| crystal | space group | case | theory | remark | result |
|---|---|---|---|---|---|
| a-GaZnO (Ga:Zn = 1:5) | - | nearest metal to an H on metal at an O vacancy holding one H (charge -1; with two electrons trapped on metals) | LAK ΔSCF on r2SCAN geometries | not checked against measurements; a learned potential made the glass; without the cell's charged background, about 0.2 eV higher per unit of positive charge; some sites may ionize in a larger cell; some sites aren't minima in HSE06; most sites are probably less stable than at charge +1 | average Zn 2p binding energy shift for 19 sites occupied by Zn, with respect to the Zn average in the defect-free film 0.07 eV; ΔEB(Zn 2p) relative to the Zn average in the defect-free film (minimum of 19 Zn sites) -0.43 eV; XPS binding-energy shift of Zn 2p from the zinc average in the defect-free film (highest value among 19 sites where the probed atom is Zn) 0.46 eV; average Zn 2p BE shift for the 4 sites with 2 O and 1 H nearest neighbors (vs. the Zn mean in the defect-free film) 0.21 eV; average Zn 2p BE shift for the 14 sites with 3 O and 1 H nearest neighbors (vs. the Zn mean in the defect-free film) 0.03 eV |
| CO adsorbed on Mo(321) precovered with 18.9 O per nm² | - | 1.11 nm² cell | rev-vdW-DF2 | the surface itself rearranges; the layer rearranges into a higher form than its reference, and a lower one may exist; an adsorbed state may be short-lived; the layer has a lower arrangement that the search missed; may include a further rebuilding of the surface | minimum adsorbate–surface C–Mo distance 2.10 Å; d(C–O) in the adsorbate 1.14 Å |
| clean Cu(111) surface after addition of 18.2 H/nm² | - | recoil ejection of Cu from the surface, out-of-plane outward kick to Cu, surface bonds 9 Cu-Cu and 3 Cu-H, 0.85 Å below the highest atom, 0.66 nm² cell, T 0 K | r2SCAN+rVV10 on r2SCAN geometries | the same calculation in r2SCAN missed its lab check on differences between elements' cohesive energies | neutral Cu removal energy at frozen geometry 5.58 eV |
| cleavage of the Si–N bond of the silicon nitride cluster model SiF3-NHSiH3 by H3PO4 in aqueous solution | - | plus 6 explicit H2O, etchant conc. 1 M, proceeding associatively | ωB97M-V/SMD//B3LYP-D4 | this method missed its lab check; ωB97M-V's Si-N barriers are far below those from measured etch rates | activation free energy at 25 °C (largest rise from the reactants or any earlier minimum) 44.0 kJ mol⁻¹; per-bond log10 TST rate (rate in s⁻¹) for 1 M etchant at T = 25 °C 5.1 |
| a single Al adatom at a B step (with a triangular microfacet) of Zn(0001) | - | - | RPBE | the same calculation in r2SCAN+rVV10 missed its lab check on barriers; the adatom is metastable, as it's lower once it enters or rearranges the surface; probably depends on the cell's size | terrace hopping barrier, upper terrace 0.105 eV; Ehrlich-Schwoebel (ES) barrier, hopping mechanism, as descent saddle minus terrace saddle 0.283 eV; step-edge (Ehrlich–Schwoebel) barrier for interlayer exchange, descent saddle minus terrace saddle -0.168 eV |
| ordered Mg0.5Zn0.5Se | P-4m2, tetragonal | Fe_Mg defect, ordered alloy | r2SCAN+rVV10 with HSE06 band edges | such peaks were too low in GaN; this method missed its lab check on levels | PL peak position for radiative electron capture by the +1 charge state 1.60 eV |
| CoCl adsorbate on Si-terminated CoSi2(111) bearing 6.3 I atoms nm⁻² | - | lateral cell area: 1.12 nm² | rev-vdW-DF2 | the layer has a lower arrangement that the search missed | net charge of the adsorbed species by Bader analysis -0.67 e; adsorption-induced work function shift Δφ 0.30 eV; largest harmonic frequency of the adsorbed species 277 cm^-1 |
| SiGe (F-43m) with Mn on 3.12% of the Ge sites (7.3×10²⁰ cm⁻³) | - | ordered alloy, periodic array of neutral dopants, at the undoped r2SCAN lattice, no spin-orbit coupling | LAK on r2SCAN geometries | not checked against measurements; its carriers are neither clearly free nor bound | height of the L valley above the bottom of the conduction band in the pure host 0.451 eV; doping-induced shift of the L valley relative to the conduction band edge 0.060 eV |